Compound & Symmetry & Case & Theory & Remark & Result \\
\hline
an extra W atom in amorphous LaAlO3 & - & charge +1, Fermi level at mid-gap, mean over cells' lowest sites & DD-PBE0 on r2SCAN geometries & not checked against measurements; a learned potential made the glass & solution energy (against a free W atom) -3.80 eV \\
rhodium silicide & Pnma & In$_{i}$ & r²SCAN & not checked against measurements; it pushes an atom of Si off its site & solution energy (against bulk In) 3.60 eV \\
purple gold & Fm$\bar{3}$m & P$_{i}$, ground-state site, P displaces host Au from its site, 8-fold Al coordination, ejected Au off the lattice, P supplied by PH$_{3}$, H$_{2}$ released & r2SCAN+rVV10 on rescaled r2SCAN geometries & not checked against measurements; the lowest interstitial has a host atom off its site, which may take a high barrier to reach; in the undisturbed crystal it would dissolve less, bind to vacancies more strongly and perhaps move faster & solution energy (without zero-point energy) 1.50 eV; solution energy (with zero-point energy from r2SCAN) 1.30 eV \\
divanadium nitride & P$\bar{3}$1m & Fe$_{V}$ & RPBE on r2SCAN geometries & not checked against measurements & solution energy (against bulk Fe and bulk V) 1.64 eV \\
titanium aluminide & P4/mmm & Br$_{i}$, ground-state configuration, 2 Al and 4 Ti around Br, matrix Al forced out of lattice positions, Br supplied by HBr with loss of H$_{2}$ & r²SCAN & not checked against measurements; run without spin, though r2SCAN would give the crystal moments & solution energy (without zero-point energy) 4.47 eV; solution energy (with zero-point energy) 4.49 eV \\
Ir atom dissolved interstitially in amorphous MgSiO$_{3}$ & - & in the 0 charge state, mean over the most stable site of each cell & r2SCAN+rVV10 on r2SCAN geometries & not checked against measurements; a learned potential made the glass; the glass settled further in some cells & solution energy (against bulk Ir) 3.93 eV; solution energy (against a free Ir atom) -3.65 eV \\
palladium silicide & P$\bar{6}$2m & Sb$_{Pd}$, most stable of the symmetry-inequivalent sites & r²SCAN & not checked against measurements & solution energy (against bulk Sb and bulk Pd) 1.96 eV \\
HfC & Fm-3m & W on Hf's site, rich limits set by the pure elements or spontaneous vacancies, ignoring other compounds & r²SCAN & not checked against measurements & solution energy (Hf-rich, W from bulk W) 1.22 eV; solution energy (C-rich, W from bulk W) -0.22 eV \\
silicon-rich hydrogenated amorphous silicon nitride (SiN:H) with 13% H (modelled as Si52N56H16) & - & one Ar atom, at one cell's lowest site, centred 2.47 Å from the nearest atom of the undisturbed glass, closest contact Ar to H 2.62 Å & r2SCAN on r2SCAN+rVV10 geometries & not checked against measurements; the glass is a bond-switching model & solution energy (from the free gas, negative if bound) 0.25 eV \\
amorphous phase of Sc$_{2}$O$_{3}$ & - & one N2 molecule, min.-energy site, 1 cell, d(center–nearest atom) = 2.39 Å in pristine glass, min. contact d(N···Sc) = 2.44 Å & r2SCAN on r2SCAN+rVV10 geometries & not checked against measurements; a learned potential made the glass; for the intact gas, which may also react with the glass & solution energy (from the free gas, negative if bound) 1.43 eV \\
amorphous SnO2 & - & one He atom, at one cell's lowest site, centred 2.41 Å from the nearest atom of the undisturbed glass, closest contact He to O 2.47 Å & r2SCAN on r2SCAN+rVV10 geometries & not checked against measurements; a learned potential made the glass & solution energy (from the free gas, negative if bound) 0.18 eV \\
one Ir atom incorporated in the a-SiC:H network with 42% H & - & in the 0 charge state, mean over the most stable site of each cell & r²SCAN & not checked against measurements; the glass is a bond-switching model; charge or spin leaves the guest in some cells & solution energy (against bulk Ir) 0.72 eV; solution energy (against a free Ir atom) -6.38 eV \\